DFT results

Task: estimate the PBE result for Na3Au (Fm-3m) (remark: doubtful: the cell and its end members may not have kept one structure).
Answer: ΔE_mix vs. Im-3m Au and Im-3m Na -194.4 meV per atom